DFT results

Ag₃KSe₂ (C2/m) by DFT-r2SCAN → electron mass 3° off the c-axis 0.14 m_e, electron effective mass along [010] 0.18 m_e, m_e* at 3° from the (100) plane normal 0.21 m_e
CaO₈S₂Sr (P3̄m1) by DFT-r2SCAN → E_above_hull 48 meV per atom, cohesive energy per atom 5.07 eV/atom, calculated density 2.99 g cm⁻³
Ge₂NOSr₆ (P2₁/c) by r2SCAN+rVV10 → shortest Sr–N bond length 2.53 angstrom, shortest Sr–O bond length 2.56 angstrom, shortest Sr–Ge bond length 3.30 angstrom
Ga₅La₄Sc (P4/mmm) by DFT-r2SCAN → La-5d N(E_F) per eV per La atom 0.53, La-4f N(E_F) per eV per La atom 0.075, Sc-3d N(E_F) per eV per Sc atom 0.50, Ga-4s N(E_F) per eV per Ga atom 0.039, Ga-4p N(E_F) per eV per Ga atom 0.25